{"formula": "Rh₂NiCaB₂", "sg": "#65", "xc": "r2SCAN", "density [g/cm³]": 7.35, "energy above competing phases [meV/atom]": 27, "cohesive energy [eV/atom]": 5.57, "states at Fermi level [per eV per atom]": 0.31}
{"formula": "Ta2SiO7", "sg": "P21", "xc": "PBE", "volume [Å³ per atom]": 13.8}
{"formula": "AuBa₂O₂Cl", "sg": "#166", "xc": "HSE06", "theoretical least direct gap [eV]": 3.52}
{"formula": "MgMn5As4", "sg": "Ima2", "xc": "r2SCAN", "formation energy [eV per atom]": -0.47}